Calculated properties

hexagonal Zr [No. 194], H bound to a monovacancy, exposed to H2 gas at 1 bar, equilibrium vacancy population, compound formation suppressed | r2SCAN+rVV10 on rescaled r2SCAN geometries (remark: not checked against measurements) | base-10 logarithm of the solid solubility of hydrogen at 100 °C in atoms per matrix atom -23.4 | base-10 logarithm of the solid solubility of hydrogen at 400 °C in atoms per matrix atom -14.1 | base-10 logarithm of the solid solubility of hydrogen at 800 °C in atoms per matrix atom -9.8
c-BAs, Sn atom occupying a B lattice site | r2SCAN with HSE06 band edges + a hydrogenic model with r2SCAN's band mass (remark: this method missed its lab check) | (+/0) donor level above the valence band 1.78 eV | (+/0) donor level below the conduction band 0.05 eV